compound	symmetry	theory	result
AgNb3F18	R-3	HSE06	computed E<sub>gap</sub> 2.92 eV
Rh<sub>7</sub>Mg<sub>4</sub>As<sub>6</sub>	Im-3m	revTPSS	density ρ 8.05 g/cm3; density of states at the Fermi energy 0.36 per eV per atom